Computed values

CdRbCl2Br (space group P4/mmm), +1% [001] uniaxial strain by DFT (PBEsol) (remark: doubtful) => hole mass (harmonic mean over directions) 0.510 m_e
silver metavanadate (space group R-3) by revTPSS => hole mass (harmonic mean over directions) 1.884 m_e
In4Al2SbPAs4 (space group Cm) by HLE16 => hole mass (harmonic mean over directions) 0.149 m_e
AlLiAuSc (space group F-43m) by DFT (PBEsol) => hole mass (harmonic mean over directions) 0.426 m_e, shear modulus (Hill average) 62.72 GPa, Young's modulus (Hill average) 155.5 GPa, elastic constant C11 147.9 GPa, elastic constant C12 75.27 GPa
pyrite-type SiN2, under biaxial strain of +2.4% in the (001) plane by GFN1-xTB (tight binding) (remark: doubtful) => hole mass (harmonic mean over directions) 1.197 m_e
BaSiP2O8 (space group C2/m), under biaxial strain of -0.8% in the (001) plane by r2SCAN meta-GGA (remark: doubtful) => hole mass (harmonic mean over directions) 2.105 m_e
AgNaI6 (space group P-1), under biaxial strain of -0.75% in the (001) plane by HSE06 hybrid DFT (remark: doubtful) => hole mass (harmonic mean over directions) 0.920 m_e
tantala (space group Pbam), +1% [100] uniaxial strain by mBJ (remark: doubtful) => hole mass (harmonic mean over directions) 5.491 m_e
rhombohedral aluminium carbide, shear strain of +2.25% between the [0001] and [11-20] directions by r2SCAN meta-GGA => hole mass (harmonic mean over directions) 0.745 m_e, energy relative to the unstrained cell 2.094 meV/atom, shear stress 2.620 GPa
LiBSe2 (space group I-42d), -1.5% uniaxial strain along [001] by DFT-LDA => hole mass (harmonic mean over directions) 0.354 m_e, median energy of the optical transitions 5.803 eV, energy relative to the unstrained cell 0.457 meV/atom, uniaxial stress, positive in tension -0.459 GPa
hafnium titanate (space group Pm) by r2SCAN meta-GGA => hole mass (harmonic mean over directions) 1.280 m_e, shear modulus (Hill average) 91.90 GPa, Young's modulus (Hill average) 243.0 GPa, Poisson's ratio (Hill average) 0.322, longitudinal speed of sound in a polycrystal 6.696 km/s
C2H6Hg (space group P21/c) by rVV10 (remark: doubtful) => hole mass (harmonic mean over directions) 2.507 m_e